| formula | space group | case | functional | remark | result |
|---|---|---|---|---|---|
| CuInAl4O8 | F-43m | neutral Cu-on-Al antisite (Cu(Al)), 56-atom cell | PBEsol+SOC | - | net spin moment of the cell 1.949 μB; largest spin moment on one atom 0.508 μB; largest orbital moment on one atom, in size 0.094 μB |
| scandium vanadate | Cmcm | Hf substitutional on vanadium (Hf(V)), 1 in 6 | PBEsol | - | net spin moment of the cell 1 μB; largest spin moment on one atom 0.241 μB |
| NaBaGaF6 | P312 | neutral Ga interstitial (Ga(i)), 27-atom cell | PBEsol | - | net spin moment of the cell 1 μB; largest spin moment on one atom 0.129 μB |
| stannite-type Cu2ZnSiTe4 | - | As substitutional on Zn (As(Zn)), 1 in 4 | HSE06 | doubtful | net spin moment of the cell 0.498 μB; largest spin moment on one atom 0.096 μB |
| SrWO4 | C2/c | Re substituting for W, 1 in 4 | vdW-DF | - | net spin moment of the cell 1 μB; largest spin moment on one atom 0.598 μB |
| TiMnCoGe | F-43m | neutral Mn-on-Ge antisite (Mn(Ge)), 32-atom cell | PBEsol | doubtful | net spin moment of the cell 2.999 μB; largest spin moment on one atom 2.276 μB |
| ordered Sc0.8In0.2N | R-3m | neutral Sc vacancy (V(Sc)) (site 2 of 2), 30-atom cell | vdW-DF2 | doubtful: the moment doesn't fit the electron count, so bands are partly filled on this k-mesh | net spin moment of the cell 1.935 μB; largest spin moment on one atom 0.450 μB |
| pyrite-type GeN2 | - | Au substitutional on Ge (Au(Ge)), 1 in 8 | vdW-DF2 | doubtful | net spin moment of the cell 0.429 μB; largest spin moment on one atom 0.151 μB |